DFT results

Calculations on Ba₃Ga₂ZrO₈ [P3̄m1] with r2SCAN meta-GGA yield an energy above the ground-state hull of 44 meV atom⁻¹, an E_coh per atom of 5.76 eV/atom and a ρ_calc of 5.82 g/cm^3.